- PdCu5 (C2/m): DFT (PBE) V/N 12.7 A^3/atom
- cubic ceria, +2% equibiaxial strain in (111), other strain components zero: DFT (PBEsol) average nearest-neighbour interatomic distance 2.339 Å, minimum first-shell distance around Ce 2.339 Å, distance from Ce to its farthest first-shell neighbor 2.378 Å
- S1 Se1 Zr1, 2D slab: HSE06 hybrid DFT theoretical minimum direct band gap 2.027 eV
- rhombohedral Al1 As6 Ga5 (R3, No. 146), +3.6% equibiaxial strain in (0001), other strain components zero: DFT (PBE) energy relative to the unstrained structure 28.01 meV per atom, direction-averaged in-plane stress σ<sub>ip</sub> (positive for tension) 4.764 GPa